Simulation summary

rev-vdW-DF2 predicts that a 2D slab of SnSSe (two layers, parallel, Se over Sn) has a theoretical smallest direct gap of 0.973 eV.
Measurements on GaSb (F-43m) find a bulk modulus of 57 GPa (zincblende). r²SCAN gives GaSb a bulk modulus of 53 GPa.
GGA-PBEsol predicts that NaAgCl$_{2}$ (space group P4/mmm) (1 + 1 superlattice) has a volume of 20.8 Å³ per atom.
PBE+rVV10L+U predicts that a 2D slab of MnBi$_{2}$Te$_{4}$ has a largest spin moment on one atom of 4.493 μB.
r²SCAN predicts that a 2D slab of ZrSeTe (two layers, turned 180°, Se over Zr) has a density of states within about 0.2 eV of the Fermi level of 0.189 states/eV per atom.
GFN1-xTB (tight binding) gives ZrTiSe$_{4}$ (space group P$\bar{3}$m1) (2 + 2 superlattice) (remark: doubtful: it relaxed to a cell whose proportions differ from the given one's by over 8%) a density of states within about 0.4 eV of the Fermi level of 0.851 states/eV per atom.
GGA-PBEsol predicts that Ta2Nb2C2TeS (space group Pmm2) (1 + 1 superlattice) has a density of states within about 0.4 eV of the Fermi level of 0.430 states/eV per atom.
GGA-PBEsol predicts that OsAsP (space group P2$_{1}$2$_{1}$2) (2 + 2 superlattice) has a hole mass (harmonic mean over directions) of 1.119 m_e, a shear modulus (Hill average) of 141.1 GPa, a Young's modulus (Hill average) of 344.4 GPa, a Poisson's ratio (Hill average) of 0.220, a longitudinal speed of sound in a polycrystal of 6.148 km/s and a transverse speed of sound in a polycrystal of 3.683 km/s.
r²SCAN predicts that TiVCrN$_{3}$ (space group P$\bar{3}$m1) has a theoretical band gap of 0.00 eV.
GGA-PBE predicts that CoNiSSe (space group P3m1) (3 + 3 superlattice) has a net magnetic moment of 0.08 μB per atom.
MS2 gives PdIr (space group P$\bar{3}$m1) (4 + 4 superlattice) (remark: doubtful: it includes the strain energy of another functional's geometry) a formation energy of 0.11 eV per atom.
PBE0@PBE predicts that a sheet of Ge2Sb2S5 (two layers, parallel, S over Sb) has an electron affinity of 4.50 eV.